| compound | symmetry | system | theory | remark | result |
|---|---|---|---|---|---|
| Rb2MoCl6 | Fm-3m | - | PBEsol | - | cell volume per atom 26.8 Å³/atom |
| RuCo2NiSi8 (ruthenium cobalt nickel silicide) | R3m | - | PET-OMat-S (machine-learned potential) | - | elastic stiffness constant C44 53.27 GPa |
| Ga3AlP2As2 | Pm | biaxial ε_∥ = +1.6%, (001) plane | GFN1-xTB (tight binding) | - | cell volume per atom 23.2 Å³/atom |
| NiAs-type molybdenum mononitride | P63/mmc | - | MS2 | - | average DOS within approximately ±0.2 eV of the Fermi level 0.878 states/eV per atom; average v_F 3.449 10⁵ m/s |
| ReWS2Se2 | P-6m2 | ε_[1-100] = +1%, uniaxial | LDA | - | N(E_F) 0.410 states/eV per atom |
| Sn2LaNbO6 (tin lanthanum niobium oxide) | Fm-3m | - | optB88-vdW | - | hole effective mass (harmonic mean over directions) 0.475 m_e |
| Na6SbBi | P-6m2 | - | LDA | doubtful: it includes the strain energy of another functional's geometry | formation enthalpy -0.44 eV atom⁻¹ |
| InGaN2 | Pmn21 | +2% biaxial strain in the (001) plane | PBE | doubtful: the gap is so narrow that the bands may be inverted | m_e* 0.04 m_e |
| boron phosphide (BP) | Fm-3m | - | PBE | - | average DOS within approximately ±0.2 eV of the Fermi level 0.374 states/eV per atom; average v_F 11.00 10⁵ m/s |
| TaMoSSe3 | P3m1 | - | PBEsol | - | average DOS within approximately ±0.2 eV of the Fermi level 0.444 states/eV per atom |
| LuTaN2F2 | P-4m2 | - | PBE | doubtful | ⟨d_NN⟩ 2.052 Å |
| InAlSb2 (indium aluminum antimonide) | R3m | - | LAK | - | cell volume per atom 34.0 Å³/atom |